We ran HSE06 hybrid DFT on CsGeBiI$_6$ (P312, No. 149) and found that its elastic constant C$_{33}$ is 8.48 GPa, its elastic constant C$_{44}$ is 3.38 GPa, its Poisson's ratio ν$_H$ in the Hill approximation is 0.331, its aggregate compressional wave velocity V$_P$ is 1.774 km/s, its transverse acoustic velocity v$_T$ in polycrystalline form is 0.891 km/s and its θ$_D$ from the mean sound velocity is 79.73 K.